First-principles data

- rutile GeO2 (P42/mnm): r2SCAN meta-GGA combined compliance S11 + S12 (0 K) 2.60 1/TPa, 0 K compliance matrix element S13 -0.79 1/TPa, 0 K compliance matrix element S33 2.23 1/TPa
- Ba2GaNbO6 (Fm-3m), at 600 K: r2SCAN meta-GGA κ_lat 3.8 W/m·K, lattice thermal conductivity κl in the absence of isotopic disorder 3.8 W/m·K, κ_lat (grain size 100 nm) 3.1 W/m·K, lattice thermal diffusivity αL 1.3 mm²/s, heat capacity at constant volume (Cv) 2.98 MJ/(m³ K), heat-capacity-weighted relative anharmonic linewidth (% of phonon frequency) 5.8